formula; system; method; remark; result
Ag at the Σ3 (111)[1-10] STGB in bcc W; substituting for W, 1.44 solute atoms per nm²; PBEsol+SOC + Landauer transport; "the same calculation in r2SCAN missed its lab check on pure metals' clean boundaries; the functionals differ widely on the added resistance; may not be converged"; "impurity-induced excess boundary resistance (resistance × area) -0.010 fΩ m²; ASR (area-specific resistance) 1.43 fΩ m²; mean electron reflection probability 53.0 %; G/A (Landauer) 0.3714 ×10¹⁵ S/m²"
Ta solute at the Ir Σ5(310)[001] STGB (fcc); substituting for Ir, 4.28 solute atoms per nm²; LAK + Landauer transport; "the same calculation in r2SCAN missed its lab check on pure metals' clean boundaries; may not be converged"; "impurity-induced excess boundary resistance (resistance × area) 0.207 fΩ m²; ASR (area-specific resistance) 1.03 fΩ m²; mean electron reflection probability 67.4 %; G/A (Landauer) 0.6567 ×10¹⁵ S/m²"
N-decorated Σ19 (331)[1-10] symmetric tilt GB in face-centred cubic Cu; interstitial, 3.59 solute atoms per nm²; r2SCAN + Landauer transport; "this method missed its lab check on pure metals' clean boundaries; may not be converged"; "impurity-induced excess boundary resistance (resistance × area) 0.277 fΩ m²; ASR (area-specific resistance) 0.532 fΩ m²; mean electron reflection probability 38.1 %; G/A (Landauer) 0.7167 ×10¹⁵ S/m²"
P substituting for Al at the Σ5 (310)[001] symmetric tilt grain boundary in θ-CuAl2; 1.1 solute atoms per nm²; LAK + Landauer transport; "the same calculation in r2SCAN missed its lab check on pure metals' clean boundaries; may include another fault beside the boundary; may not be converged"; "impurity-induced excess boundary resistance (resistance × area) 0.153 fΩ m²; ASR (area-specific resistance) 0.677 fΩ m²; mean electron reflection probability 38.1 %; G/A (Landauer) 0.5632 ×10¹⁵ S/m²"
W at the Σ17 (530)[001] symmetric tilt grain boundary in bcc Mo; substituting for Mo, 3.46 solute atoms per nm²; LAK + Landauer transport; "the same calculation in r2SCAN missed its lab check on pure metals' clean boundaries; the solute hardly binds there; the solute's site lies off the boundary plane; may not be converged"; "impurity-induced excess boundary resistance (resistance × area) -0.002 fΩ m²; ASR (area-specific resistance) 0.935 fΩ m²; mean electron reflection probability 52.0 %; G/A (Landauer) 0.5559 ×10¹⁵ S/m²"
Ta substituting for Ni at the Σ3 (111)[1-10] symmetric tilt grain boundary in CsCl-type NiAl; 3.52 solute atoms per nm²; r2SCAN + Landauer transport; "this method missed its lab check on pure metals' clean boundaries; the solute changed the boundary's structure; may not be converged"; "impurity-induced excess boundary resistance (resistance × area) 0.848 fΩ m²; ASR (area-specific resistance) 1.55 fΩ m²; mean electron reflection probability 62.6 %; G/A (Landauer) 0.4044 ×10¹⁵ S/m²"
Ni-decorated Σ9 [1-10] (221) symmetrical tilt GB in CsCl-type RuAl (Ni on Al sites); 3.75 solute atoms per nm²; r2SCAN + Landauer transport; "this method missed its lab check on pure metals' clean boundaries; may not be converged"; "impurity-induced excess boundary resistance (resistance × area) 0.446 fΩ m²; ASR (area-specific resistance) 1.30 fΩ m²; mean electron reflection probability 64.1 %; G/A (Landauer) 0.4946 ×10¹⁵ S/m²"
C occupying an interstitial site at the (101) twin boundary of C54-structured TiSi₂; 1.24 solute atoms per nm², with a the shortest axis and c the longest; LAK + Landauer transport; "the same calculation in r2SCAN missed its lab check on pure metals' clean boundaries; may not be converged"; "impurity-induced excess boundary resistance (resistance × area) 0.191 fΩ m²; ASR (area-specific resistance) 1.16 fΩ m²; mean electron reflection probability 42.8 %; G/A (Landauer) 0.3701 ×10¹⁵ S/m²"
(111)-twinned MnP-type NiSi with Ni replaced by Cu at the twin boundary; 0.88 solute atoms per nm²; r2SCAN + Landauer transport; "this method missed its lab check on pure metals' clean boundaries; may not be converged"; "impurity-induced excess boundary resistance (resistance × area) -0.020 fΩ m²; ASR (area-specific resistance) 1.53 fΩ m²; mean electron reflection probability 48.4 %; G/A (Landauer) 0.3160 ×10¹⁵ S/m²"
Al at the Σ9 (114)[1-10] symmetric tilt grain boundary in fcc Rh; substituting for Rh, 0.82 solute atoms per nm²; LAK + Landauer transport; "the same calculation in r2SCAN missed its lab check on pure metals' clean boundaries; may not be converged"; "impurity-induced excess boundary resistance (resistance × area) 0.008 fΩ m²; ASR (area-specific resistance) 0.407 fΩ m²; mean electron reflection probability 49.3 %; G/A (Landauer) 1.212 ×10¹⁵ S/m²"
Mo substituting for Al at the Σ11 (113)[1-10] symmetric tilt grain boundary in L12 Al3Sc; 1.81 solute atoms per nm²; LAK + Landauer transport; "the same calculation in r2SCAN missed its lab check on pure metals' clean boundaries; may not be converged"; "impurity-induced excess boundary resistance (resistance × area) -0.090 fΩ m²; ASR (area-specific resistance) 1.69 fΩ m²; mean electron reflection probability 49.1 %; G/A (Landauer) 0.2906 ×10¹⁵ S/m²"
interstitial F at the Σ9 (221)[1-10] symmetric tilt grain boundary in fluorite CoSi2; 0.79 solute atoms per nm²; r2SCAN + Landauer transport; "this method missed its lab check on pure metals' clean boundaries; the solute changed the boundary's structure; may not be converged"; impurity-induced excess boundary resistance (resistance × area) 0.63 fΩ m²
Ti-decorated Σ19 (331)[1-10] symmetric tilt GB in face-centred cubic Al; substituting for Al, 2.88 solute atoms per nm²; LAK + Landauer transport; "the same calculation in r2SCAN missed its lab check on pure metals' clean boundaries; may not be converged"; "impurity-induced excess boundary resistance (resistance × area) 0.273 fΩ m²; ASR (area-specific resistance) 0.655 fΩ m²; mean electron reflection probability 46.9 %; G/A (Landauer) 0.7155 ×10¹⁵ S/m²"